Simulation summary

| crystal | space group | system | theory | result |
|---|---|---|---|---|
| Al6GaAs7 | Cm | neutral As vacancy (V_As) (site 6 of 7), 42-atom cell | r2SCAN | largest local spin magnetic moment μ_spin 0.090 μ_B |
| AlGaInAs3 | Cm | (010) facet, 8.3 Å film | HSE06@PBE | IP 5.45 eV |